The reaction Sc* + F* + HCl(g) → ScCl* + HF(g) at a top Sc atom (originally bonded to 6 F) on ScF3 (100) facet at its site of sixfold coordination (surface area of 1.62 nm² per cell) was studied in RPBE//r2SCAN+rVV10 (remark: not checked against measurements), where its reaction energy ΔE for taking up the ligand equals 0.32 eV.
Within RPBE//r2SCAN+rVV10, the reaction Mg(hfac)* + F* + Hhfac(g) → Mg(hfac)2* + HF(g) at a top Mg atom (originally bonded to 5 F) on MgF2(110) (surface area of 1.58 nm² per cell) (remark: not checked against measurements; a state may be metastable) is found to have a reaction energy ΔE for taking up the ligand of 1.94 eV.
Within ωB97M-V//r2SCAN+rVV10, the reaction Ti(CF3COO)* + CF3COOH(g) → Ti(CF3COO)2* + H* (on O) at a top Ti atom (originally bonded to 5 O) on bare (110) surface of rutile TiO2 (surface area of 1.15 nm² per cell) (remark: not checked against measurements; a state may be metastable; sensitive to the slab's thickness) is found to have a reaction energy ΔE for taking up the ligand of -1.01 eV.
The reaction Ca(acac)* + F* + Hacac(g) → Ca(acac)2* + HF(g) at a top Ca atom (originally bonded to 7 F) on CaF2(111) (surface area of 1.52 nm² per cell) was studied in r2SCAN+rVV10 (remark: not checked against measurements; crowded by its periodic images), where its reaction energy ΔE for taking up the ligand equals 0.36 eV.
The reaction Ni(CO)* + CO(g) → Ni(CO)2* at a top Ni atom (originally bonded to 5 Cl) on NiCl2(10-14) (surface area of 1.44 nm² per cell) was studied in RPBE//r2SCAN+rVV10 (remark: not checked against measurements), where its reaction energy ΔE for taking up the ligand equals 0.51 eV.
Within HSE06-D3(BJ)//r2SCAN+rVV10, the reaction Ga(OiPr)2* + F* + iPrOH(g) → Ga(OiPr)3* + HF(g) at a top Ga atom (originally bonded to 3 F and 2 O) on fluorinated β-Ga2O3(010) with 11.6×10¹⁴ F/cm² (surface area of 1.37 nm² per cell) (remark: not checked against measurements; a state may be metastable; the surface is metastable, as it has a lower form) is found to have a reaction energy ΔE for taking up the ligand of 0.47 eV.
The reaction Mg(tfac)* + Htfac(g) → Mg(tfac)2* + H* (on O) (tfac = trifluoroacetylacetonate) at a top Mg atom (originally bonded to 5 O) on (100)-oriented MgO with a clean surface (surface area of 1.41 nm² per cell) was studied in ωB97M-V//r2SCAN+rVV10 (remark: not checked against measurements; a state may be metastable; crowded by its periodic images), where its reaction energy ΔE for taking up the ligand equals -1.39 eV.
The reaction Hf* + F* + HBr(g) → HfBr* + HF(g) at a top Hf atom (originally bonded to 6 F) on HfF4(100) (surface area of 1.52 nm² per cell) was studied in HSE06-D3(BJ)//r2SCAN+rVV10 (remark: not checked against measurements), where its reaction energy ΔE for taking up the ligand equals 0.12 eV.